Calculated properties

[r2SCAN + spin-orbit coupling] F6WZn in R-3, No. 148: mL(W) with spins along the c direction = -0.233 μ_B, mL(F) with spins along the c direction = 0.005 μ_B, W orbital moment for magnetization along the a axis = -0.398 μ_B, F orbital moment for magnetization along the a axis = -0.004 μ_B
[r2SCAN + spin-orbit coupling] Au4HfMn in C2/m, No. 12: m_orb(Mn) for M ∥ b = 0.004 μ_B, orbital magnetic moment of manganese with spins along [3 0 −2] = 0.006 μ_B
[r2SCAN + spin-orbit coupling] CoIr4La2P3 in P-4m2, No. 115: mL(La) with spins along the c direction = -0.008 μ_B, La orbital moment for magnetization along the a axis = -0.004 μ_B, Co orbital moment for magnetization along the a axis = 0.071 μ_B
[r2SCAN + spin-orbit coupling] MgO4V2 in P-1, No. 2: V orbital magnetic moment (spin quantization axis along [1 0.82 0.17]) = -0.037 μ_B, V orbital magnetic moment (spin quantization axis along [1 −0.55 −0.71]) = -0.032 μ_B
[r2SCAN + spin-orbit coupling] Fe2Ni8Sn in C2/m, No. 12: m_orb(Fe) for M ∥ b = 0.053 μ_B, Fe orbital magnetic moment (spin quantization axis along [−0.35 0 1]) = 0.054 μ_B
[r2SCAN + spin-orbit coupling] Co2NiPd6 in C2/m, No. 12: Co orbital magnetic moment (spin quantization axis along [−0.19 0 1]) = 0.079 μ_B, Ni orbital magnetic moment (spin quantization axis along [−0.19 0 1]) = 0.064 μ_B
[r2SCAN + spin-orbit coupling] MnRh6W in P4/mmm, No. 123: mL(Mn) with spins along the c direction = 0.035 μ_B, Mn orbital moment for magnetization along the a axis = 0.029 μ_B
[r2SCAN + spin-orbit coupling] Rb2MnF4 in I4/mmm: mL(Mn) with spins along the c direction = 0.002 μ_B, orbital magnetic moment of manganese with spins along [110] = 0.002 μ_B
[r2SCAN + spin-orbit coupling] Fe5RhTi6 in Cmmm, No. 65: m_orb(Rh) for M ∥ b = 0.012 μ_B, Rh orbital moment for magnetization along the a axis = 0.012 μ_B
[r2SCAN + spin-orbit coupling] Ni2PdPt3 in P4/mmm, No. 123: mL(Ni) with spins along the c direction = 0.036 μ_B, mL(Pd) with spins along the c direction = 0.028 μ_B, orbital magnetic moment of nickel with spins along [110] = 0.006 μ_B, orbital magnetic moment of palladium with spins along [110] = -0.009 μ_B
[r2SCAN + spin-orbit coupling] Ni2RhPt in I4/mmm: mL(Rh) with spins along the c direction = 0.056 μ_B, mL(Pt) with spins along the c direction = 0.098 μ_B, Ni orbital moment for magnetization along the a axis = 0.034 μ_B, Rh orbital moment for magnetization along the a axis = 0.064 μ_B
[r2SCAN + spin-orbit coupling] Ba2K3O6Ru in C2/m, No. 12: Ru orbital magnetic moment (spin quantization axis along [0.32 0 1]) = -0.019 μ_B, m_orb(Ru) for M ∥ b = -0.019 μ_B
[r2SCAN + spin-orbit coupling] MnPt2Cu5 in Pbam: mL(Mn) with spins along the c direction = 0.021 μ_B, mL(Pt) with spins along the c direction = 0.017 μ_B, m_orb(Mn) for M ∥ b = 0.024 μ_B, m_orb(Pt) for M ∥ b = 0.015 μ_B
[r2SCAN + spin-orbit coupling] FeGa3Ge2Sc3 in P-62m, No. 189: mL(Fe) with spins along the c direction = 0.054 μ_B, Fe orbital moment for magnetization along the a axis = 0.045 μ_B
[r2SCAN + spin-orbit coupling] Co6NiTi5 in Immm, No. 71: Ni orbital moment for magnetization along the a axis = 0.069 μ_B
[r2SCAN + spin-orbit coupling] Ag3LiMn2O6 in C2/m, No. 12: Mn orbital moment for magnetization along the a axis = -0.014 μ_B, m_orb(Mn) for M ∥ b = -0.014 μ_B
[r2SCAN + spin-orbit coupling] Cr3SnS8 in R-3m: mL(Cr) with spins along the c direction = -0.027 μ_B, Cr orbital moment for magnetization along the a axis = -0.020 μ_B
[r2SCAN + spin-orbit coupling] Co3PdSc2 in P63/mmc, No. 194: mL(Sc) with spins along the c direction = -0.012 μ_B, Sc orbital moment for magnetization along the a axis = -0.012 μ_B, Pd orbital moment for magnetization along the a axis = 0.003 μ_B
[r2SCAN + spin-orbit coupling] FeCoSi in P-62m: mL(Fe) with spins along the c direction = 0.062 μ_B, Fe orbital moment for magnetization along the a axis = 0.044 μ_B
[r2SCAN + spin-orbit coupling] MnTeSe4 in C2/m: Mn orbital magnetic moment (spin quantization axis along [0.52 0 1]) = 0.040 μ_B
[r2SCAN + spin-orbit coupling] FeIr6Ti5 in Immm, No. 71: m_orb(Fe) for M ∥ b = 0.057 μ_B
[r2SCAN + spin-orbit coupling] V2Co2Ir2ZnAl in P-4m2: mL(Co) with spins along the c direction = 0.034 μ_B, mL(Ir) with spins along the c direction = 0.018 μ_B, Co orbital moment for magnetization along the a axis = 0.030 μ_B
[r2SCAN + spin-orbit coupling] Fe4Co in I4/m: mL(Fe) with spins along the c direction = 0.050 μ_B, Fe orbital moment for magnetization along the a axis = 0.050 μ_B
[r2SCAN + spin-orbit coupling] Ti2MnFe3 in P63/mmc: mL(Mn) with spins along the c direction = -0.001 μ_B, mL(Fe) with spins along the c direction = 0.039 μ_B, Ti orbital moment for magnetization along the a axis = -0.017 μ_B, Mn orbital moment for magnetization along the a axis = 0.003 μ_B, Fe orbital moment for magnetization along the a axis = 0.036 μ_B